{"compound": "4H-SiC", "system": "B_Si–V_C, 4H polytype, charge 0, spin 1/2, on the hexagonal site of C and the quasi-cubic site of Si, about Cs symmetry, nucleus: C with 4 Si at 1.88 Å, 1.88 Å from the atom with the most spin, mean of 2 alike", "method": "HSE06 hybrid DFT", "isotropic ¹³C hyperfine coupling a [MHz]": 12.5, "axial ¹³C hyperfine coupling b (A∥ = a + 2b) [MHz]": 3.43, "net spin on the atom (in its Voronoi cell) [electrons]": 0.036, "net s spin on the atom (in its PAW sphere) [electrons]": 0.002, "net p spin on the atom (in its PAW sphere) [electrons]": 0.013}